Simulation summary

## HfZr2O (space group Pnna), (210) surface
DFT (r2SCAN) results
r2SCAN-calculated energy of nondissociative adsorption of N₂: -3.73 eV

## Ba₄Ge₂O (space group P2₁/m, monoclinic), (1 1 0) surface
DFT (r2SCAN) results
r2SCAN-calculated energy of nondissociative adsorption of N₂: -0.84 eV

## Ga₃NiGdGe (space group I4mm, tetragonal), (0 0 1) surface
DFT (r2SCAN) results
r2SCAN-calculated energy of nondissociative adsorption of N₂: -0.33 eV

## Bi₃Mg₂Sr₂ (space group C2/m, monoclinic), (1 0 0) surface
DFT (r2SCAN) results
r2SCAN-calculated energy of nondissociative adsorption of N₂: -0.38 eV

## GaPdNb₆ (space group Pm3̄, cubic), (1 0 0) surface
DFT (r2SCAN) results
r2SCAN-calculated energy of nondissociative adsorption of N₂: -3.68 eV

## GaTi₂Ge₃ (space group Amm2, orthorhombic), (0 0 1) surface
DFT (r2SCAN) results
r2SCAN-calculated energy of nondissociative adsorption of N₂: -0.45 eV

## Al₃Co₄Ge (space group Pmmm, orthorhombic), (0 0 1) surface
DFT (r2SCAN) results
r2SCAN-calculated energy of nondissociative adsorption of N₂: -0.80 eV

## GaNbGe (space group Cmcm, orthorhombic), (0 1 0) surface
DFT (r2SCAN) results
r2SCAN-calculated energy of nondissociative adsorption of N₂: -0.35 eV